Calculated properties

HSE06 on r2SCAN geometries gives an O atom (bonded to 2 In and 1 Zn at 1.92 to 2.07 Å) in amorphous indium gallium zinc oxide with an atomic ratio of In:Ga:Zn = 5:1:6 (pristine structure from quench run 5) (remark: such values missed their lab check; a learned potential made the glass) a quadrupole coupling C_Q of ¹⁷O of 3.90 MHz.
LAK on r2SCAN geometries predicts that an O atom (bonded to 3 In and 1 Ga; to 2 In and 1 Ga without the defect; 3.97 Å from the defect) at an O vacancy (charge +2; the missing O was bonded to 3 In and 1 Ga; nearest metals In at 2.4 Å, Ga at 2.5 Å, In at 2.5 Å, In at 2.6 Å and Ga at 3.3 Å) in In-Ga-O in the amorphous phase (In:Ga at. ratio 2:1) (remark: such values missed their lab check; a learned potential made the glass; includes a lasting rearrangement of the glass) has a quadrupole coupling C_Q of ¹⁷O of -1.28 MHz.
HSE06 on r2SCAN geometries gives an O atom (bonded to 3 In and 1 Zn at 1.95 to 2.52 Å) in amorphous indium gallium zinc oxide with an atomic ratio of In:Ga:Zn = 10:1:1 (pristine structure from quench run 5) (remark: such values missed their lab check; a learned potential made the glass) a quadrupole coupling C_Q of ¹⁷O of -2.96 MHz.
LAK on r2SCAN geometries gives an O atom (bonded to 3 Ga; 3.63 Å from the defect) at interstitial H (charge +1; as a hydroxyl; nearest metals Ga at 2.4 Å, Zn at 2.6 Å, Zn at 2.6 Å, Ga at 2.6 Å and Zn at 2.7 Å) in Ga-Zn-O in the amorphous phase (Ga:Zn at. ratio 1:1) (remark: such values missed their lab check; a learned potential made the glass) a quadrupole coupling C_Q of ¹⁷O of 6.03 MHz.
r²SCAN gives an O atom (bonded to 2 In and 2 Zn at 1.94 to 2.12 Å) in amorphous In-Ga-Zn oxide (In:Ga:Zn = 3:1:1) (defect-free, quenched sample 8) (remark: such values missed their lab check; a learned potential made the glass) a quadrupole coupling C_Q of ¹⁷O of -2.07 MHz and a field-gradient asymmetry η of 0.54.
r²SCAN predicts that an O atom (bonded to 3 Ga and 1 Zn; 2.79 Å from the defect) at an O vacancy holding one H (charge +1; as H on metal; the missing O was bonded to 1 In, 1 Ga and 1 Zn; nearest metals Ga at 2.1 Å, Zn at 2.1 Å, In at 2.7 Å, Ga at 2.7 Å and Zn at 3.1 Å) in amorphous indium gallium zinc oxide with an atomic ratio of In:Ga:Zn = 1:4:1 (remark: such values missed their lab check; a learned potential made the glass; the sign means little, as η is near 1) has a quadrupole coupling C_Q of ¹⁷O of -1.92 MHz and a field-gradient asymmetry η of 0.97.
r²SCAN gives an O atom (bonded to 4 In at 2.13 to 2.42 Å) in In-Zn-O in the amorphous phase (In:Zn at. ratio 2:1) (pristine structure from quench run 8) (remark: such values missed their lab check; a learned potential made the glass) a quadrupole coupling C_Q of ¹⁷O of 1.89 MHz and a field-gradient asymmetry η of 0.39.
r²SCAN predicts that an O atom (bonded to 3 Ga; 3.05 Å from the defect) at an O vacancy holding one H (charge +1; as H on metal; the missing O was bonded to 1 In and 2 Ga; nearest metals Ga at 1.7 Å, In at 2.1 Å, Ga at 2.3 Å, Ga at 3.2 Å and Ga at 3.4 Å) in In-Ga-O in the amorphous phase (In:Ga at. ratio 1:5) (remark: such values missed their lab check; a learned potential made the glass) has a quadrupole coupling C_Q of ¹⁷O of 5.41 MHz and a field-gradient asymmetry η of 0.76.
HSE06 on r2SCAN geometries gives an O atom (bonded to 2 In and 1 Ga; 3.82 Å from the defect) at interstitial H (charge -1; as a hydroxyl; nearest metals Ga at 2.4 Å, Ga at 2.6 Å, Ga at 2.6 Å, In at 2.7 Å and In at 3.4 Å) in In-Ga-O in the amorphous phase (In:Ga at. ratio 1:1) (remark: such values missed their lab check; a learned potential made the glass; metals trap two of the electrons, and in HSE06 such forms are almost never as stable as charge +1) a quadrupole coupling C_Q of ¹⁷O of 4.01 MHz.
HSE06 on r2SCAN geometries gives an O atom (bonded to 4 Zn; 3.11 Å from the defect) at an O vacancy (charge +2; the missing O was bonded to 2 Ga and 2 Zn; nearest metals Zn at 2.1 Å, Ga at 2.2 Å, Ga at 2.5 Å, Zn at 2.6 Å and Zn at 3.1 Å) in Ga-Zn-O in the amorphous phase (Ga:Zn at. ratio 1:2) (remark: such values missed their lab check; a learned potential made the glass; includes a lasting rearrangement of the glass) a quadrupole coupling C_Q of ¹⁷O of 2.00 MHz.
LAK on r2SCAN geometries gives an O atom (bonded to 2 Ga and 1 Zn; 2.65 Å from the defect) at an O vacancy (charge +2; the missing O was bonded to 1 In and 2 Ga; nearest metals Ga at 2.0 Å, In at 2.4 Å, Ga at 3.0 Å, Ga at 3.1 Å and Ga at 3.2 Å) in amorphous indium gallium zinc oxide with an atomic ratio of In:Ga:Zn = 1:2:1 (remark: such values missed their lab check; a learned potential made the glass) a quadrupole coupling C_Q of ¹⁷O of 4.70 MHz.
HSE06 on r2SCAN geometries predicts that an O atom (bonded to 1 In and 3 Zn; 3.70 Å from the defect) at an O vacancy with one H 4.0 Å away (charge -1; as H on metal; the missing O was bonded to 2 In and 1 Ga; the metals nearest to the vacant site are Zn at 1.7 Å, In at 2.0 Å, In at 2.5 Å, Zn at 3.0 Å and Ga at 3.5 Å) in amorphous InGaZnO<sub>4</sub> cooled from the melt at 270 K/ps (remark: such values missed their lab check; a learned potential made the glass; it may ionize in a larger cell; metals trap two of the electrons, and in HSE06 such forms are almost never as stable as charge +1) has a quadrupole coupling C_Q of ¹⁷O of 2.61 MHz.
r²SCAN predicts that an O atom (bonded to 1 In and 3 Zn; 2.90 Å from the defect) at an O vacancy (charge 0; the missing O was bonded to 2 In and 1 Zn; nearest metals Zn at 1.2 Å, In at 1.9 Å, In at 2.1 Å, Zn at 3.2 Å and Zn at 3.4 Å) in In-Zn-O in the amorphous phase (In:Zn at. ratio 1:3) (remark: such values missed their lab check; a learned potential made the glass; the sign means little, as η is near 1) has a quadrupole coupling C_Q of ¹⁷O of -1.16 MHz and a field-gradient asymmetry η of 0.91.
LAK on r2SCAN geometries gives an O atom (of a hydroxyl; neighbours Ga at 1.91 Å (which has 4 O), In at 2.29 Å (6 O), In at 2.52 Å (4 O); H at 0.997 Å; 1.0 Å from the defect) at interstitial H (charge -1; as a hydroxyl; nearest metals Ga at 2.3 Å, Ga at 2.3 Å, Ga at 2.7 Å, In at 2.8 Å and In at 2.9 Å) in amorphous indium gallium zinc oxide with an atomic ratio of In:Ga:Zn = 2:3:1 (remark: such values missed their lab check; a learned potential made the glass; metals trap two of the electrons, and in HSE06 such forms are almost never as stable as charge +1; the sign means little, as η is near 1) a quadrupole coupling C_Q of ¹⁷O of -5.11 MHz and a field-gradient asymmetry η of 0.86.
HSE06 on r2SCAN geometries gives an O atom (bonded to 1 In and 2 Ga; 3.53 Å from the defect) at an O vacancy (charge +2; the missing O was bonded to 1 In and 2 Ga; nearest metals Ga at 2.0 Å, Ga at 2.3 Å, In at 2.5 Å, Ga at 2.9 Å and Ga at 3.1 Å) in amorphous In-Ga oxide (In:Ga = 1:2) (remark: such values missed their lab check; a learned potential made the glass) a quadrupole coupling C_Q of ¹⁷O of 4.64 MHz.
HSE06 on r2SCAN geometries predicts that an O atom (bonded to 1 In and 2 Ga; 2.64 Å from the defect) at an O vacancy (charge +2; the missing O was bonded to 2 In, 1 Ga and 1 Zn; nearest metals Ga at 1.6 Å, Zn at 1.9 Å, In at 2.5 Å, In at 2.7 Å and In at 3.3 Å) in amorphous indium gallium zinc oxide with an atomic ratio of In:Ga:Zn = 2:1:2 (remark: such values missed their lab check; a learned potential made the glass; includes a lasting rearrangement of the glass) has a quadrupole coupling C_Q of ¹⁷O of 6.78 MHz.